- β-gallium sesquioxide (C2/m), P replacing Ga, charge +2, on the Ga site with 4 O at 1.84 to 1.87 Å, atom: Ga with 6 O at 1.90 to 2.42 Å, 3.6 Å from the defect: HSE06 ΔSCF on r²SCAN geometries (remark: such values missed their lab check, which had only other elements) core-level Ga 2p binding-energy shift (relative to the same site in the perfect crystal) 0.79 eV, core-level Ga 2p binding-energy shift (relative to the mean over Ga's sites in the perfect crystal) 0.75 eV
- amorphous HfO2 film on amorphous InGa3Zn2O8, Ga atom (bonded to 4 O at 1.84 to 1.87 Å; 3.9 Å into the amorphous InGa3Zn2O8 from the interface) in a stack: HSE06 ΔSCF (remark: atoms' shifts narrowly missed their lab check; one small model of the interface) core-level Ga 2p binding-energy shift (relative to the mean line inside the amorphous InGa3Zn2O8) -0.48 eV
- Al2SiO5 on (0001) GaN, Ga atom (bonded to 1 O at 1.90 Å and 3 N at 1.92 to 1.95 Å; 0.9 Å into the GaN from the interface at the Ga face (0001) of GaN) in a stack: r²SCAN ΔSCF on HSE06 geometries (remark: atoms' shifts narrowly missed their lab check; one small model of the interface) core-level Ga 2p binding-energy shift (relative to the mean line inside the GaN) 0.23 eV
- amorphous In-Ga-Zn oxide (In:Ga:Zn = 2:3:1), Ga atom (neighbours O at 1.83, 1.86 and 1.89 Å; H at 1.62 Å; nearest metal Ga at 2.81 Å; 1.62 Å from the defect) at an O vacancy holding one H (charge -1; as H on metal; the missing O was bonded to 2 In, 1 Ga and 1 Zn; nearest metals In at 1.5 Å, In at 1.8 Å, In at 2.6 Å, In at 2.8 Å and Ga at 3.4 Å): HSE06 ΔSCF on r²SCAN geometries (remark: not checked against measurements; a learned potential made the glass; metals trap two of the electrons, and in HSE06 such forms are almost never as stable as charge +1; without the cell's charged background, about 0.2 eV higher per unit of positive charge) core-level Ga 2p binding-energy shift (relative to its element's mean in the defect-free film) -0.22 eV